Computed values

GGA-PBEsol predicts that the (111) surface of LaCeNiCu2 (space group Cmcm) has a surface energy σ of 1.11 J/m^2.